Simulation summary

Zr2TaSi2 (space group P4/mbm), (100) surface, 13.7 Å film
functional: TM
DOS near E_F (about ±0.2 eV): 0.789 states/eV per atom

EuFe2Si2 (space group No. 139)
functional: PET-OMat-S (machine-learned potential)
volume: 15.8 Å³/atom

SrCaAg (space group No. 107), V_Sr^0, 27 atoms/cell
functional: HSE06
DOS near E_F (about ±0.4 eV): 0.714 states/eV per atom

Pb4SnSe5 (space group No. 166), S_Se (site 2 of 3), 5% S doping
functional: HSE06
calculated maximum bandgap in the neighbourhood of the Fermi energy: 0.500 eV
calculated HOMO-LUMO gap: 0.500 eV

MgTe (space group R-3m), sheet, 2 layers
functional: rVV10
electron affinity (EA): 3.39 eV

BiAsSe(110) surface (space group No. 62), slab thickness = 5.2 Å
functional: mBEEF
remark: doubtful: it includes the strain energy of another functional's geometry
E_surf: 0.18 J/m2

Mg4Ag3In (space group P4/mmm), neutral In vacancy, 64-atom cell, from the pure elements
functional: r2SCAN+SOC
remark: doubtful: it includes the strain energy of another functional's geometry
ΔE_f: 0.49 eV

Fe6AlGaB (space group No. 174)
functional: r²SCAN
E_form: -0.16 eV atom⁻¹

Hf2PtS6 (space group P-3m1), neutral Hf vacancy, 36-atom cell, from the pure elements
functional: rVV10
remark: doubtful
ΔE_f: 8.39 eV

LiAlMo2O8 (space group P-1), V substituting for Mo (site 1 of 2), 1 in 8
functional: r²SCAN
energy of substitution: 1.04 eV

La5SnGe2 (space group Fmmm), neutral Ge vacancy, 32-atom cell, from the pure elements
functional: HSE06
remark: doubtful: it includes the strain energy of another functional's geometry
ΔE_f: 2.85 eV

Ba2Hf3O8 (space group C2/m), P substituting for O (site 1 of 3), 1 in 16
functional: HSE06
calculated maximum bandgap in the neighbourhood of the Fermi energy: 2.275 eV
calculated HOMO-LUMO gap: 1.093 eV
total magnetization of the cell: 1 μ_B
maximum site-projected spin moment: 0.342 μ_B

PbRuO3 (space group No. 11)
functional: HSE06+D3
remark: doubtful
average electron effective mass: 1.40 m₀

CoCu(10-11) surface (space group No. 166), slab thickness = 8.5 Å
functional: HSE06
remark: doubtful: it includes the strain energy of another functional's geometry
E_surf: 1.57 J/m2

Rh6NiPt (space group No. 65)
functional: r²SCAN
remark: doubtful
net magnetic moment μ: 0.31 μB per atom

Ru5Pt7 (space group No. 8), C_i^0, 36 atoms/cell
functional: r²SCAN
largest host-atom relaxation distance: 0.154 angstrom

Ca3Ir4Sn4(100) surface (space group No. 217), slab thickness = 8.0 Å
functional: optB88-vdW
DOS near E_F (about ±0.2 eV): 0.697 states/eV per atom

HfMoN (space group No. 156), V_Hf^0, 27 atoms/cell
functional: HSE06
DOS near E_F (about ±0.4 eV): 0.323 states/eV per atom

Hf3VN (space group No. 63)
functional: HSE06
volume: 16.5 Å³/atom

NiAu3(110) surface (space group No. 123), slab thickness = 4.1 Å
functional: HSE03
remark: doubtful: it includes the strain energy of another functional's geometry
E_surf: 0.76 J/m2

NbMo7 (space group No. 166)
functional: optB88-vdW
DOS near E_F (about ±0.4 eV): 0.575 states/eV per atom

Pt6Ni5Al(100) surface (space group No. 12), slab thickness = 6.5 Å
functional: PBEsol+SOC
DOS near E_F (about ±0.2 eV): 1.422 states/eV per atom
maximum site-projected spin moment: 0.704 μ_B
magnitude of the largest atomic orbital magnetic moment: 0.084 μ_B

SrB2F8 (space group No. 12), Si_B, 1/8 substitution
functional: LDA
total magnetization of the cell: 1 μ_B
maximum site-projected spin moment: 0.583 μ_B

CdPtSi (space group No. 62)
functional: PET-OMAD-S (machine-learned potential)
E_form: -0.43 eV atom⁻¹